DFT results

compound, space group, system, method, formation energy from the elements [eV atom⁻¹]
NbMoNi₆, No. 25, (1+1) SL, PET-OMat-S (machine-learned potential), -0.2